Simulation summary

According to r²SCAN+D3(BJ), ordered TlGaSe$_{1.5}$Te$_{0.5}$ (space group #160) has a lattice constant a of 4.019 Å, a lattice constant c of 49.86 Å, a density of 6.520 g/cm³ and a mean distance to the nearest neighbour of 2.604 Å.

At the r²SCAN level, AgMgCl$_3$ (space group #148) shows a lattice constant a of 6.522 Å, a lattice constant c of 18.18 Å, a density of 3.549 g/cm³, a mean distance to the nearest neighbour of 2.527 Å, a shortest distance from Cl to its first shell of neighbours of 2.500 Å and a longest distance from Cl to its first shell of neighbours of 2.634 Å.

According to r²SCAN, ordered Mg$_{0.25}$Zn$_{0.75}$Te (space group #38) has a lattice constant a of 4.379 Å, a lattice constant b of 8.777 Å, a lattice constant c of 12.43 Å, a density of 5.082 g/cm³, a mean distance to the nearest neighbour of 2.666 Å and a mean distance from Zn to its 4 nearest neighbours of 2.666 Å.

According to r²SCAN, CdAuNiSr (space group #160) (+3% biaxial strain parallel to (11-20)) has a lattice constant a of 4.614 Å, a lattice constant c of 16.22 Å, a density of 7.819 g/cm³, a mean distance to the nearest neighbour of 2.724 Å, a shortest distance from Sr to its first shell of neighbours of 2.996 Å and a longest distance from Sr to its first shell of neighbours of 3.716 Å.